{"compound": "SrCaO2", "space_group": "I41/amd", "method": "r2SCAN+D3(BJ)", "enthalpy of formation [eV atom⁻¹]": -3.14}
{"compound": "CuAu-type CuInS₂", "method": "DFT (PBEsol)", "elastic constant C44 [GPa]": 35.62, "Poisson's ratio from the Hill-averaged bulk and shear moduli": 0.345, "longitudinal sound velocity vl (polycrystalline) [km s⁻¹]": 4.801, "polycrystalline shear wave velocity [km s⁻¹]": 2.334, "elastic Debye temperature θD [K]": 283.9, "measured": "CuInS2 (chalcopyrite, I-42d): Debye temperature = 264 K"}
{"compound": "Cu₂MnZrSe₄", "space_group": "No. 42", "method": "HSE06 hybrid DFT", "magnetization M [μB/atom]": 0.00}
{"compound": "KMnS₂", "space_group": "No. 119", "method": "r2SCAN meta-GGA", "remark": "not the ground state", "calculated VBM–CBM gap [eV]": 0.00}